DFT results

Cd3HgZn2Se6 (P3m1), neutral Zn monovacancy (site 1 of 2), 36-atom cell, from the pure elements; DFT-PBE; formation energy: 3.0 eV
IrCuAl2 (Cmme), (110) facet, 6.5 Å film; rev-vdW-DF2; work function: 5.1 eV
CrAu3 (Pm-3m), (111) facet, 9.3 Å film; DFT (LDA) (remark: doubtful: it includes the strain energy of another functional's geometry); surface energy: 1.3 J/m²
Pb3ZrTi2O9 (Cm), neutral Pb-on-Ti antisite defect (5-fold site), 30-atom cell; r2SCANh; calculated widest gap near the Fermi level: 3.175 eV; calculated gap between filled and empty levels: 3.175 eV
WS2 (P63/mmc), sheet, 3 layers; PBE+D3(BJ); cleavage energy: 0.6 J/m²
delta-AuSn (P63/mmc), (11-20) surface, 4.3 Å film; DFT-PBEsol (remark: doubtful); shortest distance between two atoms: 2.733 Å
InAlN2 (P3m1), (11-20) facet, 10.0 Å film; hybrid DFT (HSE06); electron affinity: 3.9 eV
GeSi2N4 (P21/m), (010) facet, 4.5 Å film; DFT (LDA); ionization energy: 6.1 eV
2H-aluminum nitride; revPBE+D3(BJ); calculated widest gap near the Fermi level: 4.365 eV; calculated gap between filled and empty levels: 4.365 eV; vs measured: band gap = 6.2 eV (wurtzite, 298 K)
Mo2CuAl5 (P4/mmm), neutral Al-on-Mo antisite (next to 12 Al), 32-atom cell; DFT-PBEsol; density of states within about 0.4 eV of the Fermi level: 0.302 states/eV per atom
Cs2GeCS (P-6m2); DFT-PBEsol; lattice constant a: 3.566 Å; lattice constant c: 11.94 Å; density: 4.833 g/cm³; mean distance to the nearest neighbour: 2.680 Å; shortest distance between two atoms: 2.059 Å
ZrNb3N4 (Pm-3m); DFT-PBEsol (remark: doubtful: it includes the strain energy of another functional's geometry); formation energy: -1.4 eV per atom
Ta2AsP (P-6m2), (11-20) facet, 10.0 Å film; PET-MAD-S 1.6 (machine-learned potential); surface energy: 2.3 J/m²
Sr4CuCoN4 (C2/m), (100) surface, 6.2 Å film; DFT-PBE; ionization energy: 1.4 eV
rock-salt tantalum carbide, N atom occupying a C lattice site, 1 in 16; DFT (r2SCAN); density of states within about 0.4 eV of the Fermi level: 0.279 states/eV per atom
Zn3CdO4 (Pm-3m); DFT-PBEsol; formation energy: -1.2 eV per atom
ScGa3O6 (R3); DFT (r2SCAN) (remark: doubtful: two programs disagree under PBEsol); hole mass (harmonic mean over directions): 1.946 m_e
SnGe2 (P-3m1), (11-20) facet, 6.4 Å film, hydrogen-capped; DFT-PBE; surface energy relative to the bulk and H2 molecules: 0.363 J/m²
AuAlTe2 (R3m), Hg atom occupying an Al lattice site, 1 in 7; DFT-PBEsol; lattice constant a: 4.441 Å; lattice constant c: 21.31 Å; mean distance from the doped site to its 4 nearest neighbours: 2.893 Å; change in volume per atom: 0.561 %
LuAl3 (P63/mmc), Pb atom occupying an Al lattice site, 1 in 18; rev-vdW-DF2; density of states within about 0.4 eV of the Fermi level: 0.333 states/eV per atom
TiIrO4 (Cmmm), (100) facet, 9.6 Å film; DFT-PBEsol; work function: 5.9 eV
Ni2CuAl3 (Cmmm), (010) facet, 12.3 Å film; DFT-PBE (remark: doubtful: it includes the strain energy of another functional's geometry); surface energy: 1.4 J/m²
TiWTaC3 (P3m1); MACE-MPA-0 (machine-learned potential); volume: 11 Å³ per atom
Zn4Se2TeS (I-42m); SevenNet-l3i5 (machine-learned potential); volume: 24 Å³ per atom
D019 MgCd3 (P63/mmc), (0001) facet, 7.5 Å film; DFT-PBE (remark: doubtful: it includes the strain energy of another functional's geometry); surface energy: 0.4 J/m²
brizziite (sodium antimonate), (10-11) facet, 13.5 Å film; PBE+D3(BJ); electron affinity: 4.6 eV
Li6PtPb2 (P-62m), Sb atom occupying a Pb lattice site, 1 in 6; DFT-PBE; density of states within about 0.4 eV of the Fermi level: 0.261 states/eV per atom
tetragonal CsAuCl3 perovskite, neutral Au monovacancy (2-fold site), 30-atom cell; DFT-PBEsol; mean outward shift of the defect site's first shell of neighbours: 0.443 Å; largest shift of a host atom: 0.443 Å
strontium hexaboride (Pm-3m), neutral Sr monovacancy, 56-atom cell, B-rich; DFT (r2SCAN) (remark: doubtful); formation energy: 2.1 eV
PdIn2 (I4/mmm), (010) facet, 5.5 Å film; optB88-vdW; surface energy: 0.7 J/m²
orthorhombic lanthanum tantalate, (010) facet, 14.7 Å film; DFT-PBEsol; mean distance to the nearest neighbour: 2.020 Å; distance between the film's outermost nuclei: 12.98 Å; shortest distance between two atoms: 1.874 Å
NbVGa6 (C2/m), neutral Ga monovacancy (next to 8 Ga, 2 Nb and 2 V), 24-atom cell; DFT-PBE; density of states within about 0.4 eV of the Fermi level: 0.383 states/eV per atom